Calculated properties

DFT-HSE06 gives SnNiAuIn (space group P3m1) (+1.5% (11-20) biaxial strain, out-of-plane dimension fixed) a N(E) within ~0.2 eV of E_F of 0.408 states/eV per atom, an avg. Fermi velocity v_F of 9.564 10⁵ m/s and a mean in-plane stress σ_∥ (positive = tensile) of 3.262 GPa.
DFT-r2SCAN gives In2CdS4 (space group I-42m) ([001]–[100] shear strain: +3%) a lowest ω_opt(Γ) (< 0 if imaginary) of 67.38 cm-1, a mean high-frequency relative permittivity of 5.418 and an orientationally averaged refractive index in the long-wavelength limit of 2.328. When unstrained In2CdS4 (Fd-3m) is measured, the electronic permittivity is 6.5 and the refractive index is 2.55.
PET-OMat-S+D3(BJ) (machine-learned potential) gives Be3CdSeTe3 (space group Amm2) a lowest ω_opt(Γ) (< 0 if imaginary) of 43.43 cm-1.
HISS+SOC predicts that Ba2LiAuAs2 (space group P-6m2) (+1% biaxial strain in the (10-10) plane) has a V/N of 27 A^3/atom.
AM05 gives ordered Mg0.5Cd0.5S0.5Se0.5 (space group P3m1) (under biaxial strain of +3% in the (0001) plane) a V/N of 26 A^3/atom.
DFT (LDA) gives PtSeS (space group P2/m) (remark: doubtful: the gap is so narrow that the bands may be crossed or inverted) a calculated band gap E_g of 0.1 eV.
DFT-r2SCAN predicts that ordered Ba0.5Sr2.5SiO5 (space group Fmm2) (under biaxial strain of -3.6% in the (001) plane) has a maximum first-shell Si–neighbour separation r_max of 1.635 Å and a (001) out-of-plane strain of 3.740 %.
r2SCAN-L gives Ta6Ge2P (space group P-62m) a N(E) within ~0.2 eV of E_F of 0.843 states/eV per atom.
HSE06+D3(BJ) predicts that CdCuI3 (space group C2/m) has a calculated smallest direct gap of 2.646 eV, a m_h* (harmonic average over directions) of 1.074 mₑ, a modulus of rigidity (Hill average) of 10.63 GPa, a Young's modulus (Voigt–Reuss–Hill average) of 27.94 GPa and a Poisson's ratio (Hill) of 0.315.
DFT-r2SCAN predicts that W4TiSc (space group F-43m) (fixed ScTiFe4 cell) has a lowest ω_opt(Γ) (< 0 if imaginary) of 124.3 cm-1.
OFR2 gives SnZnPb2Te4 (space group R-3m) (remark: doubtful: it includes the strain energy of another functional's geometry) a formation energy per atom of -0.3 eV atom⁻¹.
PET-OMat-S (machine-learned potential) predicts that Nb2Ti2C3 (space group I4/mmm) has a formation energy per atom of -0.7 eV atom⁻¹.